DFT-PBE run on TaNb2N3 (Cmcm), Cmcm order with 33% unlike pairs finished: ρ = 10.55 g/cc, average nearest-neighbor distance ⟨d_NN⟩ = 2.205 Å, a = 2.977 Å, b-axis lattice constant = 15.48 Å, length of lattice vector c = 5.584 Å
DFT-PBEsol run on orthorhombic phosphorus trioxide (Pccn) finished: ρ = 2.431 g/cc, average nearest-neighbor distance ⟨d_NN⟩ = 1.647 Å, length of lattice vector c = 5.006 Å, ⟨d_NN⟩ (P site, 3-fold coordination) = 1.659 Å; vs lab value: P2O3 (P21/m): density 2.135 g/cm³ (294 K, dilatometry)